Calculated properties

| Crystal | System | Theory | Remark | Result |
|---|---|---|---|---|
| GaN(101̄0) surface without adsorbates | reaction Al(CH3)3(g) → Al(CH3)2* + CH3* (dissociative adsorption; Al(CH3)2 goes to the N atom and CH3 to the Ga atom) at two top atoms that surface each other across a trough (bare Ga and bare N), slab model with a 1.32 nm² lateral cell | rev-vdW-DF2//r2SCAN+rVV10 | r2SCAN+rVV10 missed its lab check on barriers | barrier height referenced to the adsorbed state 0.08 eV; saddle-point energy relative to the separated reactants -1.72 eV; energy barrier of the reverse step 0.42 eV |
| pristine Co(0001) | surface Co atom (bonded to H and 9 Co, and to Si of the adsorbate; 0.1 Å above the adsorbate-free surface's top heavy atom; one of 3 alike) beside reacted SiH4 (split into SiH3 (on Co) and H (on Co)), surface concentration Γ = 1.19 nm⁻² | RPBE ΔSCF on r2SCAN+rVV10 geometries | its lab check passed, but had no case like this; its calibration, in a metal, may not carry over; other products may be lower; about the mean of a spin-split line | binding energy E_b of the cobalt 2p3/2 level with respect to the Fermi energy after calibration to one experimental line 778.32 eV |
| a-InGaZnO (In:Ga:Zn = 1:3:2) | O atom (bonded to 2 In, 1 Ga and 1 Zn; 3.68 Å from the defect) at interstitial H (charge +1; as a hydroxyl; nearest metals Zn at 2.5 Å, In at 2.5 Å, Ga at 2.5 Å, Zn at 2.6 Å and In at 2.7 Å) | r2SCAN | such values missed their lab check; a learned potential made the glass | ¹⁷O quadrupole coupling C_Q (eQV_zz/h) -2.97 MHz; electric-field-gradient (EFG) asymmetry η 0.73 |
| low-density a-InGaZnO₄ model with ρ = 5.53 g·cm⁻³ | Zn atom (bonded to 4 O at 1.89 to 2.01 Å), defect-free quenched configuration #4 | LAK on r2SCAN geometries | such values missed their lab check; a learned potential made the glass | ⁶⁷Zn NMR quadrupolar coupling parameter C_Q -19.6 MHz |
| amorphous In-Ga-Zn oxide (In:Ga:Zn = 2:3:1) | Zn atom (bonded to 3 O and 1 H; to 4 O without the defect; 1.70 Å from the defect) at an O vacancy holding two H (charge 0; as two H on metals; the missing O was bonded to 1 In and 2 Ga; nearest metals Ga at 1.8 Å, In at 2.1 Å, Ga at 2.5 Å, Zn at 3.3 Å and Ga at 3.4 Å) | LAK on r2SCAN geometries | such values missed their lab check; a learned potential made the glass | ⁶⁷Zn NMR quadrupolar coupling parameter C_Q 19.7 MHz |
| Mo(110)/a-Al₂O₃/Mo(110) stack with 6.2 extra O atoms per nm² | O atom (bonded to 1 Al at 1.87 Å and 3 Mo at 2.06 to 2.29 Å; 2.9 Å from the defect's centre; 1.4 Å outside the electrode's outer plane) at interstitial H (1.1 Å outside the electrode's outer plane) in a stack | r2SCAN ΔSCF | atoms' shifts narrowly missed their lab check; one small model of the interface; the stack has a lower, rebuilt form; the shift's zero is unsure by a few tenths of an eV | O 1s binding energy minus its average over sites 3 to 5.5 Å from the metal in amorphous Al₂O₃ without the defect -1.17 eV |
| HfBr4 adsorbed on W(110), with half a layer of O in threefold hollows (2×1) | coverage 0.88 per nm², intact | vdW-DF2 | partly dissociated, with a bond stretched by over 18% | shortest adsorbate–surface Hf–O distance 2.12 Å |
| monoclinic (P21/c) ZrO2 with La on 3.12% of the cation sites and Cl on 1.56% of the anion sites | stress-free, one quasi-random Zr31LaO63Cl cell | r2SCAN+rVV10 | not checked against measurements | calculated bandgap energy (counting any defect levels) 4.2 eV |
| •N≡Si2Ga center near the Si₃N₄ interface with polar Al₀.₂₅Ga₀.₇₅N surfaces | 1.1 Å into the amorphous Si3N4 from interface 1, the metal face, (0001), of Al0.25Ga0.75N against Si3N4, total charge 0, reaction: N-H + H′2 → N-H′ + HH′ | r2SCAN | one path at one site in one model; an end point may not be fully relaxed; the path dips below its start; not checked against measurements | energy of the final state relative to the initial state -0.20 eV |
| the reaction Mo(NH2)Br* → Mo(NH2)* + Br* on Mo/N-terminated β-Mo2N(001) | - | r2SCAN+rVV10//rev-vdW-DF2 | the same calculation in rev-vdW-DF2 missed its lab check; the program warned about an electronic state | activation barrier relative to the adsorbed reactant 0.48 eV |
| the reaction Ti(NH2)Br2* + H* → Ti(NH2)Br* + HBr* on N/Ti-terminated TiN(100) | - | r2SCAN+rVV10//rev-vdW-DF2 | the same calculation in rev-vdW-DF2 missed its lab check; the saddle is only one stage's, and another may be higher; freeing the products takes more than this barrier; DFT didn't follow the whole path; a reactant or product has no intact minimum | activation barrier with respect to the separately adsorbed reactants 2.30 eV |
| the (22-47) twin boundary in WC-type TaN | - | r2SCAN | not checked against measurements; a lower structure may exist | ideal work of separation 3.97 J m⁻² |
| bare Mo(110) surface | reaction Ru(EtCp)(dmpd) → Ru(EtCp)* + dmpd* (Ru(EtCp)(dmpd) = (2,4-dimethylpentadienyl)(ethylcyclopentadienyl)ruthenium), 1.12 nm² of surface per supercell | rev-vdW-DF2//r2SCAN+rVV10 | not checked against measurements | E(adsorbed products) − E(separated reactants) -4.84 eV |
| (0001) face of beta-Si₃N₄ bearing 6.0 NH₂ and 6.0 NH species per square nanometre | surface N atom (bonded to 2 H and Si, and to Hf of the adsorbate; 0.1 Å above the adsorbate-free surface's top heavy atom; one of 3 alike) beside the adsorbed product of the step N-HfCl2(NH2)* + NH3 → N-HfCl(NH2)2* + HCl (earlier: HfCl4 binds at N-H and loses Cl as HCl, then NH3 replaces the grafted group's Cl with NH2, releasing HCl), surface concentration Γ = 0.67 nm⁻² | r2SCAN ΔSCF on r2SCAN+rVV10 geometries | its lab check passed, but had no case like this; the product may have lower forms | binding energy E_b of the nitrogen 1s level with respect to the vacuum level of the surface without adsorbates (calibrated to one measured line) 402.10 eV; N 1s CLS relative to the substrate component 1.68 eV; initial-state N 1s chemical shift referenced to the substrate signal 0.97 eV; core-hole screening contribution to the N 1s BE shift relative to the substrate signal 0.71 eV |
| borosilicate glass with an atomic ratio B:Si = 4:15 (modeled as Si₃₀B₈O₇₂) | reaction Si-O + H2O → Si-OH + H-O of one molecule with one Si-O bond, breaking one 1.62 Å bond, chosen for its low saddle-point energy, between an attacked Si with 4 O ligands and a leaving O linking 2 Si at an angle of 149° | r2SCAN on r2SCAN+rVV10 geometries | not checked against measurements; the glass is a bond-switching model | encounter complex energy relative to the infinitely separated molecule and glass -0.01 eV |
| SiO2 on 4H-SiC(11-20) | Si atom (bonded to 4 C at 1.83 to 1.89 Å; 2.7 Å from the defect's centre; 5.0 Å into the 4H-SiC from the interface) at interstitial C (charge +2; 7.3 Å into the 4H-SiC from the interface) in a stack | PBEsol ΔSCF on HSE06 geometries | atoms' shifts narrowly missed their lab check; one small model of the interface; the frozen core made Si's shifts 12% too large in test molecules | ΔE_B(Si 2p) relative to the same atom in the defect-free system 1.06 eV; initial-state contribution to the Si 2p core-level shift relative to the same atom without the defect 1.18 eV; Si 2p chemical shift due to final-state effects, relative to the same atom in the defect-free system -0.12 eV |